Relaxed structures from a DFT study of an O vacancy near the interface of amorphous La2O3 on amorphous SiO2

They can include metastable forms and reference structures, such as a clean host or a free molecule. Learned potentials proposed many of the starting structures, and made any amorphous part.

A reaction's end (H2La36O123Si35), relaxed in r2SCAN:
196
Lattice="11 0 0 0 11 0 0 0 26.0342" pbc="T T T"
Si 1.351 3.941 0.038
La 4.878 10.455 0.077
O 5.694 8.102 0.252
O 0.912 8.239 0.358
La 1.317 0.913 0.461
O 7.385 10.856 0.608
O 9.962 0.426 0.821
La 8.694 3.013 0.758
O 0.095 3.3 0.836
O 2.704 3.392 0.826
La 10.291 6.482 0.904
O 2.994 10.493 1.095
La 2.784 7.035 1.378
O 6.088 3.274 1.528
O 8.764 4.99 2.182
La 7.232 8.983 2.469
O 5.36 10.547 2.45
O 0.879 6.103 2.588
O 9.505 8.295 2.571
O 8.593 2.055 2.833
La 6.45 5.317 2.799
O 1.281 0.966 2.929
O 4.09 5.732 2.911
La 10.046 0.047 3.279
La 2.71 3.82 3.32
La 6.344 1.53 3.416
O 2.703 8.295 3.387
La 3.108 10.623 3.486
O 6.389 7.483 4.027
O 4.056 2.195 4.079
La 9.622 3.91 4.209
La 0.197 7.577 4.217
O 7.91 10.268 4.355
O 6.957 4.043 4.556
O 0.986 3.653 4.87
O 0.347 9.859 4.896
O 10.095 1.653 5.033
La 4.009 7.145 4.952
O 3.581 4.912 5.589
O 9.999 5.791 5.628
O 6.305 1.409 5.754
La 1.222 1.491 5.778
O 3.01 10.686 5.986
O 1.81 7.343 6.085
La 7.423 8.518 6.07
La 5.326 3.465 6.192
La 8.45 0.988 6.467
La 1.441 5.104 6.761
O 5.268 8.162 6.847
La 1.316 9.42 7.066
O 8.735 3.081 7.582
O 7.381 10.279 7.64
O 10.601 0.165 7.727
O 1.508 2.76 7.718
La 4.867 10.538 7.684
La 8.808 5.588 7.777
O 8.887 7.911 7.795
O 6.274 4.933 8.06
O 5.023 1.999 8.3
O 10.921 5.205 8.605
O 2.814 9.897 8.662
O 2.915 5.375 8.841
La 4.85 6.775 9.033
La 10.571 2.766 9.181
La 9.313 9.796 9.165
La 7.018 2.943 9.276
La 3.171 2.924 9.384
O 5.206 9.099 9.791
O 8.867 1.323 10.043
O 8.58 4.51 10.137
La 1.188 6.053 10.437
O 0.166 8.55 10.508
O 1.152 3.644 10.735
O 2.637 1.195 10.919
La 2.852 9.78 10.885
O 6.152 6.539 11.112
O 3.216 7.253 11.117
O 8.517 9.78 11.42
O 4.186 3.789 11.527
O 6.542 2.397 11.592
La 6.384 8.82 11.683
La 8.051 5.317 12.136
La 8.52 1.099 12.241
Si 5.394 3.159 12.43
O 4.841 10.514 12.407
La 1.999 2.556 12.58
O 10.692 6.223 12.643
La 10.314 8.716 12.65
La 4.269 6.078 12.784
O 0.029 1.38 12.995
O 1.59 9.651 13.085
O 8.898 3.325 13.209
O 6.007 4.419 13.23
O 1.986 5.029 13.19
O 4.617 2.058 13.393
O 8.217 7.564 13.375
Si 4.759 0.449 13.694
Si 0.611 5.591 13.823
O 5.71 7.667 13.894
O 9.521 10.632 14.038
Si 10.624 0.729 14.438
O 3.373 0.168 14.495
Si 2.089 10.161 14.519
O 6.146 0.287 14.566
Si 7.159 7.7 14.606
Si 9.5 3.449 14.692
O 10.802 4.447 14.664
O 1.004 6.796 14.9
O 0.907 0.062 15.216
O 9.982 2.002 15.277
O 3.599 6.34 15.444
O 2.558 8.862 15.386
O 7.362 9.095 15.425
O 8.312 4.053 15.636
O 7.459 6.542 15.712
Si 2.274 7.323 15.747
Si 6.726 10.493 15.872
O 5.722 4.739 16.338
Si 7.342 5.097 16.405
O 7.843 0.374 16.646
Si 4.289 5.416 16.657
O 5.466 10.276 16.867
O 3.104 4.354 16.992
O 2.09 7.276 17.359
O 0.773 3.158 17.741
O 7.906 5.123 17.949
O 4.502 6.429 17.906
Si 8.299 1.136 17.986
O 9.911 1.321 18.11
O 7.618 2.603 18.113
Si 2.265 3.622 18.173
Si 3.329 7.445 18.41
Si 5.137 9.926 18.403
O 3.182 2.346 18.536
O 3.87 8.944 18.453
Si 10.576 2.676 18.758
Si 8.428 3.84 18.833
O 6.452 9.213 19.073
O 4.721 0.276 19.195
O 7.813 0.381 19.32
O 1.967 4.604 19.434
Si 3.628 1.336 19.71
O 2.861 7.012 19.867
Si 7.539 9.971 20.018
O 2.308 0.572 20.248
O 0.279 2.304 20.204
O 8.978 9.261 20.272
O 7.956 4.017 20.379
Si 2.499 5.611 20.576
H 6.366 6.994 20.713
O 4.292 2.247 20.875
Si 1.008 1.116 21.067
O 3.827 4.915 21.16
O 0.295 8.323 21.225
O 10.926 10.93 21.189
Si 10.195 9.504 21.345
H 6.177 6.864 21.421
O 6.764 10.232 21.406
O 1.44 6.021 21.743
Si 4.417 3.562 21.796
Si 7.558 3.791 21.923
O 5.953 3.838 22.137
Si 1.288 7.57 22.267
O 2.812 8.178 22.259
O 1.608 1.647 22.483
O 8.06 2.338 22.471
O 8.171 4.982 22.807
O 9.502 9.478 22.793
Si 6.258 10.148 22.904
O 4.706 9.751 23.12
O 3.612 3.3 23.183
Si 3.827 8.425 23.471
O 6.351 0.601 23.61
Si 2.47 2.229 23.739
O 7.119 9.069 23.741
O 4.858 7.236 23.809
O 0.776 7.82 23.777
Si 7.559 1.681 23.877
O 8.933 7.156 23.979
Si 8.699 8.733 23.952
Si 8.283 5.686 24.256
O 8.779 0.873 24.594
O 1.4 3.079 24.632
O 3.325 1.333 24.779
O 0.921 10.383 24.752
O 6.994 2.782 24.879
O 6.816 5.95 24.94
O 3.005 8.709 24.854
Si 1.297 8.87 24.972
O 9.188 4.943 25.318
Si 5.492 6.842 25.282
O 9.124 9.312 25.401
La 4.854 3.509 25.706
O 1.345 5.52 25.921
Si 8.815 10.848 25.9
O 4.508 5.787 26

A reaction's end (H2La36O123Si35), relaxed in r2SCAN:
196
Lattice="11 0 0 0 11 0 0 0 26.0342" pbc="T T T"
O 4.571 5.747 0.021
La 4.909 10.42 0.046
Si 1.327 3.822 0.108
O 0.961 8.134 0.265
O 5.709 8.082 0.258
La 1.328 0.765 0.465
O 7.412 10.745 0.541
O 9.958 0.39 0.782
La 8.702 2.952 0.766
O 2.714 3.271 0.83
La 10.332 6.402 0.865
O 0.093 3.281 1.005
O 3.013 10.345 1.073
La 2.811 7.042 1.381
O 6.056 3.266 1.548
O 8.764 4.976 2.151
O 5.383 10.578 2.414
La 7.244 8.981 2.471
O 0.891 6.107 2.561
O 9.522 8.325 2.569
O 8.578 2.018 2.836
La 6.447 5.319 2.764
O 1.28 0.85 2.907
O 4.089 5.733 2.925
La 10.034 0.021 3.281
La 2.721 3.821 3.307
La 6.324 1.551 3.436
O 2.7 8.281 3.396
La 3.146 10.601 3.477
O 6.382 7.492 4.035
O 4.008 2.167 4.094
La 9.645 3.905 4.174
La 0.19 7.575 4.205
O 7.889 10.276 4.367
O 6.938 4.035 4.527
O 0.995 3.652 4.847
O 0.277 9.833 4.943
O 10.11 1.658 5.021
La 4.008 7.146 4.968
O 3.573 4.919 5.599
O 10.007 5.779 5.611
O 6.284 1.423 5.78
La 1.239 1.499 5.771
O 2.988 10.673 5.967
O 1.802 7.355 6.093
La 7.403 8.553 6.083
La 5.33 3.499 6.203
La 8.451 1.011 6.458
La 1.429 5.118 6.754
O 5.245 8.195 6.872
La 1.288 9.428 7.076
O 8.722 3.107 7.578
O 10.575 0.204 7.746
O 1.504 2.782 7.709
O 7.367 10.317 7.652
La 4.843 10.587 7.684
La 8.802 5.618 7.762
O 8.884 7.942 7.791
O 6.26 4.978 8.056
O 4.998 2.046 8.307
O 10.905 5.237 8.598
O 2.773 9.998 8.671
O 2.893 5.429 8.851
La 4.828 6.835 9.048
La 10.564 2.79 9.166
La 9.289 9.839 9.181
La 7.007 2.985 9.274
La 3.153 2.974 9.393
O 5.158 9.186 9.812
O 8.857 1.389 10.057
O 8.547 4.564 10.142
La 1.153 6.101 10.443
O 0.11 8.607 10.528
O 1.12 3.701 10.735
O 2.605 1.265 10.944
La 2.832 9.864 10.893
O 6.128 6.643 11.12
O 3.182 7.316 11.123
O 8.485 9.868 11.442
O 4.134 3.862 11.532
O 6.481 2.428 11.575
La 6.348 8.919 11.707
La 8.034 5.42 12.129
La 8.493 1.202 12.254
Si 5.36 3.229 12.412
O 4.825 10.605 12.469
La 1.967 2.644 12.597
O 10.604 6.301 12.641
La 10.268 8.809 12.674
La 4.239 6.157 12.785
O 10.973 1.528 13.046
O 1.534 9.777 13.08
O 6 4.507 13.157
O 1.901 5.133 13.189
O 8.786 3.428 13.298
O 4.586 2.16 13.414
O 8.164 7.679 13.414
Si 4.716 0.554 13.745
Si 0.527 5.691 13.83
O 5.654 7.772 13.927
O 9.462 10.765 14.058
O 3.305 0.288 14.511
Si 10.567 0.855 14.478
Si 2.028 10.271 14.521
Si 7.103 7.825 14.643
O 6.062 0.416 14.676
O 10.727 4.563 14.7
Si 9.423 3.567 14.764
O 0.89 6.927 14.895
O 0.843 0.152 15.235
O 9.939 2.125 15.343
O 3.429 6.362 15.378
O 2.501 8.954 15.367
O 7.324 9.229 15.454
Si 2.184 7.423 15.731
O 8.277 4.191 15.758
O 7.382 6.663 15.755
O 5.587 4.802 15.973
Si 6.691 10.618 15.954
Si 7.145 5.187 16.347
Si 4.2 5.412 16.504
O 7.781 0.549 16.723
O 3.184 4.216 16.903
O 5.461 10.323 16.974
O 2.086 7.384 17.351
O 1.424 2.393 17.729
O 4.472 6.394 17.761
O 10.057 1.165 18.029
O 7.213 5.157 17.975
Si 8.433 1.205 18.052
Si 2.624 3.38 18.169
O 7.96 2.726 18.308
H 10.431 3.63 18.446
Si 3.357 7.407 18.378
Si 5.249 9.867 18.502
Si 0.044 2.326 18.595
O 3.994 8.861 18.581
O 3.806 2.452 18.763
Si 7.914 4.167 19.056
O 6.622 9.169 19.055
O 2.019 4.397 19.304
O 4.937 0.162 19.425
O 7.954 0.393 19.357
H 9.197 4.758 19.422
O 2.88 6.827 19.781
Si 3.921 1.306 19.907
Si 7.697 9.949 19.996
O 2.509 0.598 20.247
O 0.376 2.081 20.18
O 9.125 9.205 20.195
O 7.134 3.98 20.482
Si 2.521 5.417 20.467
Si 1.152 0.965 21.07
O 3.855 4.725 21.066
O 4.462 2.088 21.227
O 0.367 8.107 21.155
O 0.172 10.699 21.153
Si 10.33 9.34 21.293
O 6.951 10.172 21.407
O 1.482 5.817 21.659
Si 4.327 3.507 21.997
Si 7.258 3.784 22.082
Si 1.368 7.369 22.199
O 2.908 7.937 22.194
O 1.607 1.503 22.525
O 7.865 2.328 22.495
O 5.74 3.868 22.682
O 9.606 9.33 22.727
O 8.079 4.965 22.798
Si 6.338 10.016 22.859
O 4.79 9.57 22.955
O 3.313 3.383 23.251
Si 3.908 8.276 23.4
O 6.342 0.442 23.632
O 0.861 7.686 23.699
O 7.207 8.938 23.693
Si 2.375 2.144 23.803
O 4.943 7.116 23.821
Si 7.511 1.565 23.896
Si 8.793 8.636 23.911
O 9.039 7.058 23.994
Si 8.324 5.62 24.264
O 8.794 0.774 24.513
O 0.972 10.279 24.691
O 3.352 1.292 24.77
O 1.248 2.849 24.757
O 3.069 8.635 24.754
Si 1.361 8.764 24.88
O 6.964 2.591 24.984
O 6.916 5.934 25.048
O 9.243 4.804 25.259
Si 5.551 6.793 25.319
O 9.208 9.248 25.346
La 4.847 3.466 25.695
Si 8.844 10.771 25.843
O 1.371 5.393 25.916

A reaction's end (H2La36O123Si35), relaxed in HSE06:
196
Lattice="11 0 0 0 11 0 0 0 26.0342" pbc="T T T"
Si 1.35 3.93 0.038
La 4.884 10.441 0.118
O 5.657 8.109 0.258
O 0.949 8.217 0.351
La 1.318 0.918 0.465
O 7.391 10.825 0.639
La 8.697 3.034 0.775
O 0.087 3.258 0.791
O 2.691 3.386 0.847
O 9.968 0.4 0.855
La 10.299 6.493 0.918
O 3 10.529 1.115
La 2.787 7.007 1.39
O 6.091 3.298 1.549
O 8.789 4.964 2.211
O 9.48 8.225 2.55
La 7.242 8.996 2.517
O 5.36 10.568 2.476
O 0.893 6.135 2.596
O 8.594 2.064 2.847
La 6.47 5.331 2.813
O 1.287 0.976 2.946
O 4.101 5.707 2.92
La 10.065 0.071 3.297
La 2.722 3.822 3.342
La 6.34 1.549 3.406
O 2.772 8.291 3.373
La 3.088 10.601 3.483
O 6.37 7.489 4.04
O 4.093 2.245 4.109
La 9.587 3.892 4.239
La 0.159 7.558 4.214
O 7.945 10.226 4.379
O 6.97 4.112 4.577
O 0.4 9.828 4.818
O 0.98 3.658 4.874
La 3.993 7.114 4.946
O 10.1 1.64 5.056
O 3.557 4.899 5.602
O 9.991 5.783 5.643
O 6.384 1.469 5.711
La 1.227 1.525 5.774
O 3.001 10.74 6
O 1.779 7.325 6.058
La 7.344 8.524 6.099
La 5.329 3.465 6.17
La 8.462 0.959 6.495
La 1.417 5.112 6.76
O 5.197 8.165 6.862
La 1.334 9.425 7.011
O 8.718 3.064 7.586
O 7.315 10.282 7.639
O 1.441 2.753 7.738
La 4.822 10.527 7.72
O 10.548 10.957 7.664
La 8.78 5.567 7.76
O 8.726 7.855 7.827
O 6.262 4.917 8.071
O 4.99 2.007 8.27
O 10.899 5.23 8.608
O 2.786 9.868 8.673
O 2.902 5.391 8.833
La 4.831 6.768 9.045
La 6.996 2.928 9.247
La 10.533 2.857 9.23
La 9.275 9.721 9.154
La 3.143 2.936 9.36
O 5.167 9.111 9.822
O 8.885 1.325 10.017
O 8.573 4.473 10.133
La 1.178 6.084 10.43
O 0.05 8.461 10.49
O 1.159 3.67 10.733
O 2.654 1.204 10.891
La 2.899 9.8 10.884
O 6.14 6.539 11.105
O 3.208 7.242 11.124
O 8.478 9.779 11.412
O 4.182 3.774 11.501
O 6.53 2.37 11.557
La 6.379 8.805 11.693
La 8.027 5.304 12.115
La 8.533 1.106 12.193
Si 5.388 3.137 12.395
O 4.856 10.496 12.426
La 2.011 2.561 12.553
O 10.727 6.229 12.642
La 10.284 8.702 12.628
La 4.266 6.058 12.773
O 0.042 1.418 12.98
O 1.565 9.65 13.045
O 8.873 3.33 13.197
O 6.004 4.401 13.182
O 2.001 5.007 13.218
O 4.612 2.048 13.37
O 8.219 7.536 13.37
Si 4.745 0.445 13.699
Si 0.622 5.581 13.828
O 5.722 7.628 13.882
O 9.522 10.655 13.968
Si 10.617 0.743 14.4
O 3.336 0.171 14.457
Si 2.06 10.154 14.481
O 6.102 0.296 14.606
O 10.786 4.443 14.645
Si 7.163 7.686 14.602
Si 9.485 3.451 14.674
O 1.007 6.769 14.923
O 0.88 0.048 15.184
O 9.964 2.002 15.249
O 2.539 8.856 15.342
O 7.353 9.104 15.383
O 3.604 6.346 15.45
O 8.307 4.064 15.625
O 7.472 6.556 15.733
Si 2.277 7.325 15.745
Si 6.719 10.488 15.879
O 5.732 4.762 16.349
Si 7.355 5.106 16.416
O 7.843 0.372 16.639
Si 4.297 5.433 16.666
O 5.488 10.238 16.896
O 3.12 4.369 17.014
O 2.103 7.309 17.355
O 0.782 3.173 17.751
O 4.508 6.454 17.904
Si 8.315 1.133 17.976
O 7.929 5.111 17.955
O 9.924 1.325 18.093
O 7.636 2.597 18.125
Si 2.277 3.622 18.18
Si 3.333 7.458 18.415
Si 5.149 9.921 18.433
O 3.184 2.335 18.515
O 3.875 8.953 18.49
Si 10.588 2.672 18.758
Si 8.449 3.831 18.844
O 6.454 9.209 19.117
O 4.736 0.285 19.197
O 7.837 0.365 19.3
O 1.989 4.583 19.457
Si 3.642 1.346 19.701
O 2.855 7.002 19.86
Si 7.559 9.977 20.029
O 0.285 2.292 20.202
O 2.329 0.586 20.256
O 8.996 9.265 20.279
O 8.002 4.009 20.396
Si 2.508 5.61 20.585
H 6.456 6.943 20.637
O 4.304 2.275 20.847
Si 1.026 1.119 21.072
O 3.836 4.929 21.183
O 0.306 8.323 21.227
O 10.955 10.926 21.194
H 6.244 6.833 21.343
Si 10.214 9.507 21.348
O 6.805 10.276 21.417
O 1.452 6.03 21.748
Si 4.438 3.571 21.789
Si 7.58 3.799 21.936
O 5.974 3.845 22.108
O 2.825 8.191 22.247
Si 1.306 7.58 22.265
O 1.624 1.653 22.487
O 8.069 2.355 22.515
O 8.175 4.993 22.826
O 9.522 9.49 22.794
Si 6.279 10.162 22.906
O 4.728 9.76 23.09
O 3.653 3.281 23.179
Si 3.839 8.449 23.456
O 6.369 0.601 23.636
Si 2.494 2.236 23.74
O 7.136 9.073 23.728
O 4.856 7.254 23.805
O 0.804 7.835 23.773
Si 7.556 1.695 23.914
Si 8.714 8.746 23.947
O 8.951 7.17 23.972
Si 8.283 5.714 24.266
O 1.435 3.108 24.617
O 8.773 0.905 24.651
O 3.328 1.347 24.795
O 3.023 8.749 24.836
O 0.925 10.383 24.786
O 6.972 2.785 24.913
O 6.821 6 24.939
Si 1.319 8.875 24.976
O 9.165 4.976 25.349
Si 5.48 6.857 25.276
O 9.13 9.326 25.392
La 4.84 3.51 25.744
Si 8.816 10.845 25.928
O 1.334 5.508 25.956
O 4.506 5.785 25.981

A reaction's end (H2La36O123Si35), relaxed in HSE06:
196
Lattice="11 0 0 0 11 0 0 0 26.0342" pbc="T T T"
O 4.563 5.751 -0.002
Si 1.327 3.812 0.112
La 4.907 10.415 0.089
O 1.003 8.112 0.261
O 5.676 8.092 0.259
La 1.319 0.782 0.471
O 7.412 10.723 0.578
O 9.961 0.355 0.828
La 8.702 2.969 0.789
O 2.705 3.282 0.861
La 10.329 6.422 0.889
O 0.087 3.218 0.959
O 3.01 10.399 1.097
La 2.81 7 1.396
O 6.071 3.286 1.577
O 8.789 4.94 2.192
O 5.378 10.591 2.445
O 9.488 8.216 2.533
La 7.251 8.984 2.508
O 0.905 6.13 2.571
La 6.472 5.322 2.797
O 1.286 0.87 2.928
O 8.581 2.023 2.86
O 4.103 5.697 2.939
La 10.054 0.046 3.307
La 2.728 3.817 3.338
La 6.325 1.554 3.434
O 2.773 8.274 3.382
La 3.12 10.58 3.475
O 6.364 7.491 4.048
O 4.058 2.222 4.13
La 9.606 3.881 4.216
La 0.146 7.544 4.205
O 7.923 10.231 4.377
O 6.96 4.088 4.562
O 0.984 3.654 4.863
O 0.328 9.786 4.859
La 3.992 7.111 4.961
O 10.111 1.638 5.054
O 3.548 4.901 5.618
O 9.996 5.77 5.628
O 6.353 1.462 5.748
La 1.238 1.532 5.787
O 2.972 10.732 5.983
O 1.772 7.333 6.063
La 7.322 8.562 6.104
La 5.326 3.486 6.182
La 8.46 0.986 6.5
La 1.404 5.127 6.76
O 5.173 8.199 6.882
La 1.307 9.427 7.02
O 8.703 3.095 7.582
O 1.429 2.781 7.744
La 8.769 5.599 7.743
O 7.303 10.317 7.653
La 4.801 10.579 7.716
O 10.526 10.985 7.68
O 8.726 7.887 7.809
O 6.246 4.96 8.068
O 4.959 2.054 8.28
O 10.88 5.271 8.605
O 2.748 9.958 8.682
O 2.879 5.45 8.848
La 4.806 6.832 9.056
La 10.518 2.901 9.232
La 6.981 2.975 9.247
La 9.25 9.757 9.164
La 3.123 2.994 9.375
O 5.127 9.204 9.835
O 8.864 1.396 10.028
O 8.549 4.523 10.138
La 1.142 6.142 10.441
O 10.987 8.502 10.508
O 1.125 3.736 10.741
O 2.622 1.281 10.921
La 2.886 9.894 10.891
O 6.117 6.643 11.109
O 3.175 7.313 11.129
O 8.451 9.868 11.428
O 6.471 2.419 11.544
O 4.127 3.853 11.517
La 6.347 8.906 11.71
La 8.015 5.407 12.105
La 8.499 1.207 12.203
Si 5.355 3.217 12.386
O 4.853 10.601 12.476
La 1.976 2.655 12.575
O 10.623 6.303 12.648
La 10.235 8.794 12.649
La 4.234 6.145 12.774
O 10.982 1.562 13.018
O 1.511 9.769 13.035
O 5.996 4.499 13.118
O 1.909 5.12 13.216
O 8.774 3.434 13.272
O 4.588 2.154 13.399
O 8.157 7.656 13.396
Si 4.711 0.552 13.745
Si 0.531 5.683 13.84
O 5.657 7.752 13.906
O 9.465 10.782 13.984
Si 10.56 0.867 14.43
O 3.278 0.282 14.462
Si 2.003 10.263 14.476
Si 7.1 7.816 14.626
O 6.027 0.422 14.71
Si 9.408 3.566 14.737
O 10.711 4.555 14.688
O 0.884 6.902 14.923
O 0.823 0.148 15.188
O 9.916 2.119 15.305
O 2.475 8.951 15.323
O 3.426 6.371 15.38
O 7.322 9.235 15.408
O 8.262 4.195 15.728
Si 2.179 7.427 15.73
O 7.38 6.669 15.751
O 5.58 4.819 15.96
Si 6.694 10.61 15.954
Si 7.14 5.19 16.334
Si 4.198 5.424 16.504
O 7.79 0.538 16.714
O 3.191 4.227 16.916
O 5.491 10.28 16.989
O 2.103 7.421 17.349
O 1.422 2.408 17.73
O 4.476 6.408 17.754
Si 8.45 1.205 18.036
O 10.073 1.165 18.023
O 7.208 5.144 17.959
Si 2.625 3.385 18.174
O 7.987 2.728 18.288
Si 3.367 7.418 18.381
H 10.439 3.617 18.518
Si 5.272 9.858 18.523
Si 0.058 2.312 18.616
O 4.015 8.861 18.609
O 3.8 2.448 18.757
Si 7.952 4.173 19.029
O 6.638 9.166 19.093
O 7.968 0.395 19.337
O 2.023 4.395 19.314
H 9.231 4.803 19.337
O 4.961 0.174 19.41
O 2.883 6.821 19.773
Si 3.944 1.309 19.901
Si 7.72 9.966 20.006
O 0.409 2.045 20.19
O 9.15 9.228 20.202
O 2.549 0.586 20.265
O 7.237 3.979 20.483
Si 2.53 5.418 20.47
Si 1.195 0.947 21.089
O 3.86 4.724 21.065
O 4.496 2.101 21.206
O 0.368 8.095 21.16
O 0.22 10.681 21.181
Si 10.35 9.34 21.302
O 6.989 10.219 21.415
O 1.503 5.827 21.666
Si 4.363 3.513 21.985
Si 7.308 3.795 22.085
Si 1.387 7.379 22.199
O 2.917 7.962 22.179
O 1.654 1.495 22.537
O 7.891 2.341 22.538
O 5.78 3.893 22.637
O 9.622 9.337 22.732
O 8.114 4.973 22.82
O 4.814 9.585 22.915
Si 6.36 10.032 22.855
O 3.375 3.366 23.253
Si 3.918 8.311 23.38
O 6.366 0.442 23.654
O 0.893 7.705 23.699
O 7.22 8.939 23.673
Si 2.422 2.145 23.811
O 4.933 7.142 23.815
Si 7.511 1.582 23.933
Si 8.801 8.648 23.911
O 9.054 7.073 24.004
Si 8.323 5.646 24.281
O 8.791 0.813 24.582
O 1.294 2.864 24.747
O 3.088 8.692 24.73
O 0.97 10.283 24.732
O 3.378 1.304 24.8
Si 1.385 8.775 24.888
O 6.939 2.601 25.011
O 6.909 5.978 25.034
O 9.212 4.842 25.309
Si 5.535 6.812 25.309
O 9.201 9.266 25.343
La 4.84 3.472 25.748
O 1.349 5.381 25.95
Si 8.84 10.771 25.879
